First-principles data

HISS predicts that a Hf vacancy (VHf) in ordered Hf0.5Zr0.5O2 (No. 7) (net spin 1 μB at charge -3 and 0 μB at charge -4) (remark: one charge is never the lowest (negative U); the host also self-traps holes; such barriers missed their lab check, and real ones can be far lower) has a Marcus hole-capture barrier, q = -4 of 0.04 eV.
r2SCAN meta-GGA gives an O vacancy with added F near the interface of monoclinic HfO2(001) on amorphous SiO2 (6.2 Å into the amorphous SiO2 from interface 1) (remark: one site in one model; includes a wider rearrangement of the stack; not checked against measurements) a binding energy (positive if bound) relative to a free F atom (Fermi level at the VBM of monoclinic HfO2) of 4.61 eV.
ωB97M-V/SMD//B3LYP-D4 gives B–O bond scission by H3PO4(aq) in the B(OH)2-OSi(OH)3 cluster model of borosilicate glass (no further explicit waters, etchant at 1 mol/L, associative path) (remark: this method missed its lab check) a ΔEel(separated reactants → reactant complex) of -51.3 kJ mol⁻¹, an Eel(TS1) − Eel(separated reactants) for B–O bond formation with H transfer of 11.5 kJ mol⁻¹, an electronic energy of the intermediate adduct with respect to the isolated reactants of -5.3 kJ mol⁻¹, an electronic energy of TS2 (B-O bond cleavage) relative to the separated reactants of -6.1 kJ mol⁻¹ and an Eel(product complex) − Eel(separated reactants) of -36.8 kJ mol⁻¹.
DD-PBE0 on HSE06 geometries predicts that the Ga-vacancy pair (GaZr–VO) in monoclinic zirconia (charge -2, spin 1/2, on the O site with 3 Zr at a mean 2.09 Å, about C1 symmetry, nucleus: Zr with 6 O at 2.11 to 2.26 Å, with the most spin) (remark: hardly checked against measurements for such a metal; the orbital term is left out, and may be large; the isotropic part lacks core polarization) has a Zr-91 spin-dipolar hyperfine constant A_dip (A∥ = A_iso + 2A_dip) of 12.4 MHz.
r2SCAN meta-GGA gives the (10-11) surface of Bi (R-3m) (A7 structure, 18.7 Å slab, with a stepped cut in a cell of 9.06 × 9.80 Å at 62°, on one of the slab's two faces, for the Bi atom 1.58 Å below the outermost atom) (remark: may depend on the slab's thickness) a Bader charge of -0.01 e and a minimum Bi-Bi distance of 3.049 Å.
DFT (PBEsol) gives the band of the Si-O stretch of OH bonded to Hf and Si (one mode per cell) at the reacting site before the step O-Hf(OMe)3* → O-HfH(OMe)2* + H2C=O (earlier: Hf(OMe)4 monomer binds at O-H and loses OMe as MeOH) on alpha-cristobalite SiO2 (101) surface carrying 4.9 × 10¹⁴ single silanols/cm² (1.6 nm² cell) an avg. bond length (stretching bonds) of 1.673 Å.
r²SCAN ΔSCF on r²SCAN+rVV10 geometries gives an O atom (bonded to C and Ti) of intact adsorbed Ti(OiPr)4 on pristine iridium (111) substrate (coverage 0.63 per nm²) (remark: its lab check passed, but had no case like this; a charge-transfer final state, so the main line may lie higher) a binding energy of the O 1s photoemission line (zero at the Fermi level, calibrated using one measured line) of 531.36 eV.
PBEsol ΔSCF on r²SCAN+rVV10 geometries gives a C atom (bonded to H and 3 F) of intact adsorbed CHF3 on bare cubic TaN(100), distorted (coverage 0.65 per nm²) (remark: its lab check passed, but had no case like this; the thin slab distorts; the surface is metastable, as it has a lower form; the slab is probably too thin, so it may be 0.4 eV off) a binding energy of the C 1s photoemission line (zero at the Fermi level, calibrated using one measured line) of 292.59 eV.
DLPNO-CCSD(T)/CBS//B3LYP-D4 plus ωB97M-V/SMD solvation gives the formation of Si(OH)2(CH3)(OOH) and Si(OH)4 from Si(OH)2(CH3)(OSi(OH)3) and H2O2 in aqueous solution (undissociated molecules at 1 mol/L in pure water, no explicit solvent) (remark: checked against only a few measurements) a ΔG at 25 °C of 25.9 kJ mol⁻¹.
r²SCAN ΔSCF on r²SCAN+rVV10 geometries gives a surface Hf atom (bonded to 6 O, and to O of the adsorbate; 1.6 Å below the adsorbate-free surface's top heavy atom) beside the adsorbed product of the step O-Sn(NMe2)3* + H2O → O-Sn(NMe2)2(OH)* + HNMe2 (earlier: Sn(NMe2)4 binds at O-H and loses NMe2 as HNMe2) on monoclinic HfO2(-111) hydroxylated to 2.3 bridged and 2.3 terminal OH groups/nm² (coverage 0.76 per nm²) (remark: its lab check passed, but had no case like this; the product may have lower forms; less sure for a transition metal in a compound) a Hf 4f7/2 CLS relative to the substrate component of 0.19 eV, a Hf 4f7/2 initial-state shift vs. the substrate line of 0.06 eV and a Hf 4f7/2 final-state shift vs. the substrate line of 0.13 eV.
HSE06 on r²SCAN geometries gives an O atom (bonded to 1 Ga and 2 Zn at 1.81 to 1.98 Å) in gallium zinc oxide (amorphous, 1 Ga per 2 Zn) (defect-free, quenched sample 3) (remark: such values missed their lab check; a learned potential made the glass; the sign means little, as η is near 1) a ¹⁷O quadrupolar coupling constant C_Q of 4.98 MHz.
optB88-vdW//rev-vdW-DF2 predicts that CH3CH2I(ads) → CH2CH2I(ads) + H(ads) on Ru(0001) at an O precoverage of 9.8 nm⁻² (1.02 nm² cell) (remark: the same calculation in rev-vdW-DF2 missed its lab check on clean surfaces' barriers; the barrier may be too high, as the path starts above the reactants' lowest state; the clean surface's value is doubtful) has a ΔETS relative to the clean surface (gas-phase reference for both) of 1.36 eV.